With MS-PBEl, we obtain for Pt₄AgTi₃Cu₂ in #47 (remark: doubtful: it includes the strain energy of another functional's geometry) an enthalpy of mixing ΔH_mix from the Pmmm end members Pt₄AgCu₅ and Pt₄AgTi₅ of -103.8 meV per atom.